DFT results

InGaZnO$_{4}$ with an amorphous structure, Zn atom (bonded to 4 O; 2.65 Å from the defect) at an O vacancy holding two H (charge +2; as one H on metal and a hydroxyl; the missing O was bonded to 1 Ga and 3 Zn; nearest metals Zn at 1.8 Å, Zn at 1.9 Å, Zn at 2.7 Å, Ga at 3.1 Å and In at 3.4 Å)
functional: LAK on r2SCAN geometries
remark: such values missed their lab check; a learned potential made the glass
quadrupole coupling C_Q of ⁶⁷Zn: -22.9 MHz